First-principles data

crystal; system; method; remark; binding energy (positive if bound) relative to interstitial F 7.2 Å into the 4H-SiC (Fermi level at mid-gap of 4H-SiC) [eV]; binding energy (positive if bound) relative to interstitial F 7.2 Å into the 4H-SiC (Fermi level at the CBM of 4H-SiC) [eV]
regular C-C bond with added F near the interface of SiO2 on the polar faces of 4H-SiC (model 4); 1.1 Å inside 4H-SiC from interface 1, SiO₂/4H-SiC on the (0001) Si face; DFT (r2SCAN); "one site in one model; the passivant doesn't stay bonded at the defect; not checked against measurements"; 3.06; 3.06